PET-MAD-S 1.6 (machine-learned potential) predicts that hexagonal C1 Hf1 Te1 Zr1 (space group P63mc) has an average volume per atom of 18 Å³ per atom.
HSE06 hybrid DFT gives orthorhombic Cu2 Ge1 S2 Se1 (space group Imm2) (-0.5% isotropic strain within the (001) plane) an average volume per atom of 20 Å³ per atom.
r2SCAN meta-GGA predicts that TaIrCo4 (space group F-43m) has an average volume per atom of 12 Å³ per atom.
HSE06 hybrid DFT gives monoclinic Pb6 S1 Se5 (space group C2/m) (-1% isotropic strain within the (100) plane) an average volume per atom of 29 Å³ per atom.
r2SCAN meta-GGA predicts that BaAgGa3 (space group I4mm) (+2.4% biaxial strain in the (001) plane) has an average volume per atom of 24 Å³ per atom.
DFT (PBEsol) gives orthorhombic ordered ZnS0.75Se0.25 (space group Amm2) an average volume per atom of 20 Å³ per atom.
DFT (PBEsol) predicts that orthorhombic Ag2 As1 O8 P1 Sr2 (space group Amm2) has an average volume per atom of 14 Å³ per atom.
GFN1-xTB (tight binding) gives orthorhombic Al1 B1 Ga2 P4 (space group Amm2) (-4.5% uniaxial strain parallel to [010]) an average volume per atom of 19 Å³ per atom.
BEEF-vdW predicts that orthorhombic Au1 Ba6 Bi3 Cu2 (space group Immm) has an average volume per atom of 38 Å³ per atom.
r2SCAN meta-GGA gives monoclinic In2 La3 S3 Se3 Y1 (space group Cm) an average volume per atom of 28 Å³ per atom.
r2SCAN meta-GGA predicts that CdSbP (space group P1) has an average volume per atom of 27 Å³ per atom.
DFT (PBEsol) gives orthorhombic Cd1 Hg1 S3 Se1 Zn2 (space group Amm2) an average volume per atom of 23 Å³ per atom.